Calculated properties

GeSb2I2 in R-3m / HSE06 with spin-orbit coupling where it matters, at 300 K / electron density-of-states effective mass (HSE06) 0.84 m₀
HgI2Cl in P1 / HSE06 with spin-orbit coupling where it matters, at 300 K / electron density-of-states effective mass (HSE06) 1.50 m₀